Pd diffusion along the Σ3 (111)[1-10] symmetric tilt grain boundary in fcc Cu / RPBE (remark: the same calculation in r2SCAN missed its lab check) / migration energy of the Pd–vacancy pair on Cu sites along [1-10] 0.78 eV / migration energy of the Pd–vacancy pair on Cu sites along [11-2] 0.78 eV
rhombohedral LaAlO3 [R-3c], N on O's site, net spin 1 μB at charge +2 and 2 μB at charge +1, in a metastable form at charge +1 / DFT-HSE06 (remark: one charge is never the lowest (negative U); a lower electronic state was found) / generalised configuration coordinate offset ΔQ between the +2 and +1 charge states 4.71 amu^½ Å / peak atomic displacement for the +2/+1 charge-state pair 0.42 Å